At the HSE12 level, tetragonal Al₈Si (I4/mmm) (remark: doubtful) shows a density of electronic states g(E) within roughly 0.2 eV on either side of the Fermi level of 0.351 states/eV per atom.

At the DFT-r2SCAN level, the (100) surface of Ca2MgNi2 (Immm) (12.4 Å film) shows a mean nearest-neighbor separation of 2.603 angstrom, a slab thickness d between the centres of the outermost atoms of 10.57 angstrom and a closest atom–atom distance of 2.288 angstrom.

At the HISS level, a neutral Ge vacancy (VGe) (site 6 of 11) in trigonal ordered Sn₀.₁₈₇₅Ge₀.₆₈₇₅Si₀.₁₂₅ (P3m1) (48-atom host supercell) (remark: doubtful: the moment doesn't fit the electron count, so bands are partly filled on this k-mesh) shows a calculated ε(lowest unoccupied) − ε(highest occupied) of 0.000 eV, a total spin magnetic moment of the cell of 1.501 μ_B and a maximum atom-resolved spin moment of 0.123 μ_B.

According to TASK, a P dopant on a S site (PS) (site 2 of 4) in trigonal SnBi₄S₇ (P-3m1) (1-in-21 replacement) has a total spin magnetic moment of the cell of 1 μ_B and a maximum atom-resolved spin moment of 0.208 μ_B.

At the DFT-PBEsol level, a (0 1 0)-oriented orthorhombic In₂AlNP₂ surface (Imm2) (3.9 Å slab) shows a VBM depth below vacuum of 4.52 eV.

At the DFT-HSE06 level, the (010) surface of Hf2NiGe2 (C2/m) (5.9 Å film) shows a WF of 4.30 eV.

At the DFT-PBEsol level, a neutral native Cu interstitial (Cuᵢ) in hexagonal SrMgCu₂ (P6₃/mmc) (32-atom supercell, referenced to the pure elements) shows a formation energy E_f of 0.76 eV.

At the DFT-HSE06 level, hexagonal InGaS₃ (P6₁) shows an E_f of -0.76 eV/atom.